- WTiMo₂Te₈ (Imm2), +1.2% uniaxial strain along [010]: r2SCAN+rVV10 longest Mo bond length in the first coordination shell 2.736 Å, ⟨ε⊥⟩ -0.104 %
- In₂Al₃As₃Sb₂ (Imm2), +1.5% biaxial strain in the (001) plane, other dimensions held: r²SCAN computed lowest direct band-gap energy E_dir 0.668 eV